Simulation summary

CdAg6Al (No. 123)
functional: HSE06
density of states within about 0.2 eV of the Fermi level: 0.266 states/eV per atom

NaLiCd2I6 (Cm)
functional: PBEsol
volume: 37 Å³ per atom

HfSn2GeO8 (No. 65)
functional: PBEsol
long-wavelength refractive index (mean over directions): 2.145

Na2ThBr6 (No. 162)
functional: MACE-MPA-0+D3(BJ) (machine-learned potential)
volume: 33 Å³ per atom